compound	space group	system	theory	remark	result	experiment
Pd4S (100)	P-421c, #114	thickness t = 5.2 Å	vdW-DF-cx	-	average DOS within approximately ±0.2 eV of the Fermi level 1.079 states/eV per atom	-
TiZrSrBaO6	Pmmm, #47	-	SevenNet-0 (machine-learned potential)	-	GH 84.65 GPa; VRH-averaged elastic modulus E 216.0 GPa; highest Γ-point phonon frequency of the simulation cell 759.5 1/cm	-
BN (110)	F-43m, #216	thickness t = 11.5 Å	GGA-PBEsol	-	EA 4.32 eV	BN (cubic, F-43m): electron affinity -0.3 eV
Cd3Mg4O7	C2/m, #12	-	r2SCAN+rVV10	-	computed bandgap energy 1.63 eV	-
MnP-type IrSi (001)	Pnma, #62	thickness t = 9.4 Å	MACE-MPA-0 (machine-learned potential)	-	E_surf 2.11 J m⁻²	-
MgPtHgSi	P63mc	Al substituting for Hg, 1 in 8	GGA-PBE	-	substitution energy -1.30 eV	-
SrCu2Sb2	P4/nmm	(100) surface, 6.8 Å film	GGA-PBEsol	-	E_vac − EF 4.12 eV	-
Cd2NF	R-3m, #166	-	LDA	-	V/N 13.7 Å³ per atom	-
ZrGeSi4O12	C222, #21	-	HSE03	-	computed bandgap energy 6.16 eV	-
Co4Ru (001)	C2/m, #12	thickness t = 5.3 Å	GGA-PBEsol	-	E_surf 3.15 J m⁻²	-
In2AlSc3N6 (100)	C2/m, #12	thickness t = 14.1 Å	GGA-PBE	doubtful: it includes the strain energy of another functional's geometry	E_surf 1.80 J m⁻²	-
rock-salt YS	Fm-3m, #225	-	GGA-PBE	-	bulk elastic modulus 95 GPa	bulk modulus 93 GPa
β-Ge3N4	-	C-for-N substitution (site 1 of 2), 1-in-16 replacement	GGA-PBEsol	-	net spin magnetization integrated over the cell 1 Bohr magnetons; maximum local spin moment 0.373 Bohr magnetons	-
ZrSiO4	P321, #150	-	RPBE	-	computed bandgap energy 4.81 eV	ZrSiO4 (amorphous): band gap 6.0 eV
Rb2S	-	(111) film, ~9 Å thick, outermost Rb replaced by K	PBEsol+SOC	-	EA 1.44 eV	-
CuNaAs	P63/mmc, #194	Zr-for-Na substitution, 1-in-8 replacement	r²SCAN	-	length of lattice vector a 4.024 Å; cell length c 8.264 Å; average of the 12 shortest interatomic distances from the doping site 2.990 Å; per-atom volume change ΔV/V0 -5.250 %	-
wolframite-type TaScO4	-	-	GGA-PBEsol	-	ρ 6.917 g/cm^3; average nearest-neighbour interatomic distance 1.955 Å; length of lattice vector a 4.804 Å; cell length b 5.679 Å; cell length c 5.104 Å; β angle of the conventional unit cell 91.43 deg	-
ordered W0.5Mo0.5Si2 (100)	C2/m, #12	thickness t = 11.7 Å	GGA-PBE	-	E_vac − EF 4.46 eV	-
TlNaF2	R-3m	(11-20) surface, 3.5 Å film	LDA	-	EA 1.90 eV	-
Li5NCl2	R-3m, #166	-	GGA-PBEsol	-	V/N 13.3 Å³ per atom	-
Cu3Ni2 (001)	Immm, #71	thickness t = 19.0 Å	GGA-PBEsol	doubtful: it includes the strain energy of another functional's geometry	E_surf 3.13 J m⁻²	-
Zr2Ti2Te7Se	-	sheet	revPBE	doubtful: it includes the strain energy of another functional's geometry	enthalpy of mixing from the two-dimensional end members ZrTiSe4 and ZrTiTe4 of the same structure type 0.315 meV/atom	-
MoNbZr2N4	Pmm2, #25	neutral H in an interstitial position, simulation box of 32 atoms	optB86b-vdW	-	average DOS within approximately ±0.4 eV of the Fermi level 0.336 states/eV per atom	-
InH2F	P4/mmm, #123	S-for-F substitution, 1-in-8 replacement	LDA	-	average DOS within approximately ±0.4 eV of the Fermi level 0.109 states/eV per atom	-